Within r²SCAN+rVV10, the band of the symmetric C-H stretch of CH3 bonded to N (6 modes per cell) at the reacting site after the step O-H* + Mo(NMe2)4 → O-Mo(NMe2)3* + HNMe2 on (101)-oriented alpha-cristobalite SiO$_2$ with 4.9 Q3 Si-OH surface sites per nm² (slab model with a cell area of 1.6 nm²) (remark: not checked against measurements; the product may have lower forms) is found to have an I$_{IR}$ per cell (E ⊥ surface) of 270 km/mol.